First-principles data

Ir-Zn compound Ir$_{2}$Zn$_{3}$ (space group R$\bar{3}$m) by PET-MAD-S 1.6 (machine-learned potential) => E$_{f}$ -0.2 eV atom⁻¹
MgCu$_{2}$SiSe$_{3}$Te (space group Cm) by r2SCAN => E$_{f}$ -0.6 eV atom⁻¹